Cd3SSe2 [Imm2]
functional: WC
computed energy gap: 0.56 eV